Calculated properties

When ScSb<sub>3</sub>Se<sub>2</sub>Te<sub>4</sub> (space group Cm) is calculated with PBE+D3(BJ), the lattice parameter along the a axis is 7.163 angstrom, the b lattice parameter is 4.136 angstrom and the c-axis length is 19.81 angstrom.
We ran DFT (PBEsol) on the (010) surface of CaF2 (space group Pnma) (3.6 Å film) and found that its computed band-gap energy is 7.66 eV. In the lab, bulk CaF2 (fluorite, Fm-3m) shows a band gap of 12.0 eV.
We ran DFT-LDA on a two-dimensional (2D) nanosheet of In<sub>2</sub>Sb<sub>2</sub>Te<sub>3</sub>Se<sub>3</sub> (remark: doubtful) and found that its VBM depth below vacuum is 5.45 eV.
When Be<sub>3</sub>CS (space group P3m1) (ε<sub>biaxial</sub> = -1.2%, strain plane (0001) in the ordered-cell basis) is calculated with rSCAN, the computed widest gap in the density of states around E<sub>F</sub> is 1.723 eV and the computed energy gap between occupied and unoccupied states is 1.723 eV.
We ran DFT (PBEsol) on the (110) surface of SrCaSbI (space group P4/mmm) (6.6 Å film) and found that its E<sub>vac</sub> − E<sub>CBM</sub> is 3.13 eV.
When the (010) surface of TaNbO5 (space group Cm) (3.8 Å film) is calculated with DFT (PBEsol), the computed band-gap energy is 2.77 eV.
We ran DFT-LDA on GaAlSbAs (space group I2<sub>1</sub>2<sub>1</sub>2<sub>1</sub>) and found that its mean atomic volume is 25.4 Å³ per atom.
When the (11-20) surface of InAlSb2 (space group P3m1) (11.2 Å film) is calculated with HSE06@PBE, the computed band-gap energy is 1.33 eV.
We ran DFT (PBEsol) on TiNbO<sub>4</sub> (space group Cmmm) and found that its mean atomic volume is 11.0 Å³ per atom.
We ran DFT (PBE) on a neutral Ti-on-Hf antisite in HfZrTiN<sub>3</sub> (space group Imm2) (30-atom supercell, referenced to the pure elements) (remark: doubtful) and found that its formation energy E<sub>f</sub> is 0.07 eV.
When ScInO3 (space group C2/m) is calculated with DFT (PBE), the lattice parameter along the a axis is 11.96 angstrom, the b lattice parameter is 3.242 angstrom, the c-axis length is 6.930 angstrom, the density is 5.348 g cm⁻³, the average distance from each atom to its closest neighbor is 2.066 angstrom and the conventional-cell β is 106.3 deg.
We ran DFT (r2SCAN) on a neutral As-site vacancy (8-fold site) in WAs<sub>2</sub> (tungsten diarsenide) (space group C2/m) (36-atom supercell, As-rich conditions) (remark: doubtful: it includes the strain energy of another functional's geometry) and found that its formation energy E<sub>f</sub> is 1.89 eV.
We ran DFT-LDA on a thin (001)-oriented layer of Mo (molybdenum) (thickness ~11 Å, Ta replacing the outermost Mo atoms) and found that its near-Fermi-level density of states (DOS, window half-width ≈ 0.2 eV) is 0.979 states/eV per atom.
When the Al<sub>4</sub>P<sub>3</sub>As (11-20) surface (space group R3m) (thickness t = 7.8 Å) is calculated with DFT (PBEsol), the γ<sub>surf</sub> is 0.92 J/m².
When a neutral Mo-site vacancy (next to 3 S and 3 Te) in WMoS<sub>2</sub>Te<sub>2</sub> (space group P3m1) (36-atom supercell, referenced to the pure elements) is calculated with SevenNet-0 (machine-learned potential) (remark: doubtful: it includes the strain energy of another functional's geometry), the formation energy E<sub>f</sub> is 2.37 eV.
We ran PBE+D3 on neutral interstitial Al in Al<sub>4</sub>Se<sub>3</sub>S (space group P3m1) (periodic cell with 32 atoms) (remark: doubtful) and found that its total magnetic moment per cell is 0.340 μ_B and its maximum spin magnetic moment on a single atom is 0.061 μ_B.